DFT results

tetragonal SrTiO3, Co_Ti defect, charge -2, spin 3/2, about Ci symmetry, nucleus: Ti with 6 O at 1.81 to 2.05 Å, 3.86 Å from the atom with the most spin, mean of 4 alike
functional: r2SCAN on HSE06 geometries
remark: not checked against measurements; some of the distortion may be the host's own
quadrupole coupling eQVzz/h of ⁴⁷Ti: -18.4 MHz

clean RuO2(110) surface with an adsorbed Sn_3 cluster, minimum-energy configuration found, non-reacted with the surface
functional: DFT (PBEsol)
remark: the same calculation in r2SCAN+rVV10 missed its lab check; the slab's magnetism may be an artefact
binding energy per atom against isolated adatoms (positive if bound): -0.04 eV
energy to detach one atom as an isolated adatom: -0.16 eV

bilayer of H-MoSTe (S-Mo-Te from the bottom) in AbA CaC stacking, bottom-up stacking notation, uppercase anions
functional: optB86b-vdW
remark: not checked against measurements; rough, as the gap is nearly or fully closed
electrostatic potential step (vacuum above minus below): 2575.6 mV
interlayer shear mode of rigid layers: 15.0 cm-1
interlayer breathing mode of rigid layers: 29.5 cm-1

initially clean Cu(110) with 1.4 H atoms added per nm², recoil ejection of CuH from the surface, kick along the outward normal to the group CuH as a whole with ligands that it shared with its neighbours, which has 7 Cu-Cu and 2 H-Cu bonds to the surface and whose Cu lies 0.51 Å below the highest atom, 0.72 nm² cell at 0 K
functional: DFT (r2SCAN)
mean length of its Cu-Cu bonds to the surface (before the kick): 2.50 Å
mean length of its H-Cu bonds to the surface (before the kick): 1.74 Å
Cu-H bond length within the group (before the kick): 1.70 Å
total Bader charge of the group (before the kick): -0.18 e
Bader charge of the kicked Cu (before the kick): 0.09 e
mean Bader charge of the Cu bonded to it (before the kick): 0.02 e

mono-F-terminated Si(100)-(2×1) (one F bonded to each dimer atom), etch step Br(g) → Br (on its neighbour Si), with the surface's Si-Si parted (the first reaction of Br• near the Si-Si dimer bond of (*Si)2(*SiF)SiF), surface area of 1.18 nm² per cell
functional: RPBE//r2SCAN+rVV10
remark: r2SCAN+rVV10 missed its lab check on barriers; a barrierless path may exist; a lower path may exist; another bond may react more easily; its electronic state is in doubt; other bonds change too; semilocal DFT tends to lower or remove radicals' barriers; the etchant has already bound at the start; the path was followed in a higher electronic state; the saddle may be that of another motion
activation barrier (from the start of the path): 0.15 eV

surface reaction SiF2_ads → SiF_ads + F_ads on single-crystal Pt(111)
functional: harmonic transition-state theory on r2SCAN+rVV10//rev-vdW-DF2
remark: the same calculation in rev-vdW-DF2 missed its lab check on barriers
log10 of the forward rate constant in s⁻¹ (200 °C): -4.7
log10 of the forward rate constant in s⁻¹ (300 °C): -1.7
log10 of the forward rate constant in s⁻¹ (400 °C): 0.4
log10 of the backward rate constant in s⁻¹ (300 °C, per site at unit coverages): 12.3
log10 of the reaction probability per collision from the gas (300 °C): 0.0

the reaction Ta(NH)I4* → Ta(NH)I3* + I* on N-terminated ε-TaN(10-11)
functional: r2SCAN+rVV10//rev-vdW-DF2
remark: this method puts whole depositions too far uphill; a pose with a barely broken bond is lower
reaction energy (each species adsorbed separately): -0.31 eV

α-cristobalite SiO2(101) with 4.9 single silanols per nm², reaction OH* + AcOH → OAc* + H2O (surface group's replacement), 1.63 nm² cell
functional: r2SCAN+rVV10
highest occupied level of the slab (before the step, relative to vacuum): -8.31 eV
lowest unoccupied level of the slab (before the step, relative to vacuum): -1.59 eV
change in the cell's outward dipole (at the transition state, from the surface before the step): 0.48 e Å

hydroxylated wurtzite ZnO(10-10) bearing terminal OH, bridging OH and H2O at 3.0, 3.0 and 3.0 per nm² respectively, Si atom (in Cl5Si2; bonded to 2 Cl and Si, and to O of the surface) of the adsorbed product of the step O-H* + Si2Cl6 → O-Si(SiCl3)Cl2* + HCl (SiCl3 = trichlorosilyl), areal coverage of 0.75 per square nanometer
functional: r2SCAN+rVV10
remark: the product may have lower forms
shortest bond length Si-Cl: 2.05 Å
longest bond length Si-Cl: 2.06 Å
bond length Si-Si: 2.33 Å
bond length Si-O (to the surface): 1.59 Å
height above the adsorbate-free surface's top heavy atom: 1.6 Å

wurtzite GaN co-doped with Mg (16.7% of cation sites) and Ti (16.7% of cation sites), (0001) film, +2% biaxial strain, one Ga32Mg8Ti8N48 SQS
functional: DFT (r2SCAN)
remark: not checked against measurements
lattice constant a: 3.300 Å
lattice constant c: 5.109 Å

TiSi2 [Cmcm], Ag_i defect
functional: DFT (r2SCAN)
remark: not checked against measurements
solution energy (against bulk Ag): 4.73 eV

rutile TiO2, Co_Ti defect, charge state -1, spin S = 2, roughly D2h local symmetry
functional: DD-PBE0 on HSE06 geometries
remark: the ground state is unsure
net spin on all the Co atoms: 3.10 electrons
net spin on all the O atoms: 0.82 electrons
net spin on all the Ti atoms: 0.08 electrons